Crystal	Symmetry	System	Theory	Remark	Result
Rh6CuIn5	Cmmm	-	DFT (r2SCAN)	-	modulus of rigidity (G) 75 GPa; Young's modulus E 196 GPa
monoclinic HgZnO2	C2/c, No. 15	(101) slab	RPBE	relaxed again to a b axis 27% longer than its try's	DFT (RPBE) adsorption energy for H* -0.39 eV
Y4MgCdGe4	P4/mbm	-	DFT (r2SCAN)	-	compression modulus 79 GPa
La6WO12	R-3	-	DFT (r2SCAN)	-	modulus of rigidity (G) 54 GPa; Young's modulus E 143 GPa
tetragonal GeSiO4	I-4, No. 82	-	DFT (r2SCAN)	-	depth of the electron polaron state below the conduction band minimum 2.92 eV; EST (electron) 0.47 eV; small electron polaron binding energy on a metal or metalloid site 0.47 eV
LiWO2(AsO4)	Pna21	-	DFT (r2SCAN)	-	crystal density 5.85 g cm⁻³; E_hull (compound itself excluded from the hull) 47 meV per atom; cohesive energy Ec 5.21 eV/atom
monoclinic CaAu3Ga3	P2_1/m, No. 11	S interstitial	DFT (r2SCAN)	-	Δμ_tot of the cell upon incorporation of a single S atom 0.00 μB
alluaudite-type NaMnFe2(PO4)3	-	-	r2SCAN+U	-	net magnetization 0.0 Bohr magnetons per atom
monoclinic InIrO4	P2/c, No. 13	-	DFT (r2SCAN)	-	electronic density of states at the Fermi level N(EF) 0.369 per eV per atom
orthorhombic MoOF3	Imm2, No. 44	-	HSE06+D3	-	computed band-gap energy 2.8 eV
Ga2SiS	I-42d	-	the study of doping limits (r2SCAN, against HSE06's band edges)	-	n-type Fermi-level pinning position below the conduction band edge 0.567 eV; Fermi-level limit for hole doping, measured upward from the top of the valence band 0.47 eV
tetragonal HfTiRh2	P4/mmm, No. 123	(102) slab	DFT (r2SCAN)	-	work function Φ 4.2 eV
CsCl-type LiAg	Pm-3m	(211) surface	DFT (r2SCAN)	-	E_surf 0.8 J m⁻²
Al3BC3	P63cm	neutral Al vacancy, Al-rich	DFT (r2SCAN)	-	formation enthalpy 6.0 eV
orthorhombic Fe7Ni5	Cmmm, No. 65	F interstitial	DFT (r2SCAN)	-	binding energy Eb of one inserted F atom 0.02 eV; ΔV_rel(F_i) 12.7 Å³; Δμ_tot of the cell upon incorporation of a single F atom 0.70 μB
monoclinic Na5V2N5	C2/m, No. 12	-	revTPSS	-	crystal density 3.13 g cm⁻³